Computed values

LuGaO3(11-20) surface (R3c), 5.4 Å slab by r²SCAN -> average nearest-neighbor distance 1.945 Å, separation of the film's two opposite outermost atomic planes 4.300 Å, shortest nearest-neighbor distance 1.820 Å
Zr3CN (R-3) by PET-OMat-S (machine-learned potential) -> softest optical mode frequency at q = 0 (negative if unstable) 146.4 1/cm
TiV3Pd4Si4 (Pm) by PBEsol -> net spin moment 0.18 Bohr magnetons per atom
BiPO4(001) surface (Cmcm), 10.8 Å slab by HSE06@PBE -> electron affinity (EA) 2.91 eV
CoNiSe4(110) surface (P2/m), 5.8 Å slab by PBEsol -> surface formation energy 0.45 J m-2
TiTaSi4(010) surface (P21/m), 3.6 Å slab by rSCAN (remark: doubtful: it includes the strain energy of another functional's geometry) -> surface formation energy 1.64 J m-2
ordered HfNCl0.5Br0.5 (R3m), ultrathin sheet, layer number N = 1 by PBE (remark: doubtful: it includes the strain energy of another functional's geometry) -> E_form -1.90 eV per atom
PtPdZn2(001) surface (Cmcm), 4.0 Å slab by PBEsol -> computed band-gap energy 0.00 eV